First-principles data

Formula, Space group, System, Functional, Remark, Net p spin on the atom (in its PAW sphere) [electrons]
monoclinic HfO2, P21/c, "Sc on Hf's site next to interstitial H, charge +1, spin 1/2, about C1 symmetry, nucleus: O with 3 Hf at 2.02 to 2.21 Å, 2.74 Å from the atom with the most spin", hybrid DFT (HSE06), -, 0.049
α-Al2O3, -, "nitrogen–gallium defect pair (N_O–Ga_Al), charge 0, spin 1/2, about C1 symmetry, nucleus: O with 4 Al at 1.87 to 2.03 Å, 2.69 Å from the atom with the most spin", hybrid DFT (HSE06), -, 0.034
GaN, -, "vacancy–manganese defect pair (V_Ga–Mn_Ga), charge +1, spin 2, about C1 symmetry, nucleus: N with 3 Ga at 1.93 Å, 5.13 Å from the atom with the most spin", hybrid DFT (HSE06), a state with opposed spins is lower; the ground state is unsure, 0.529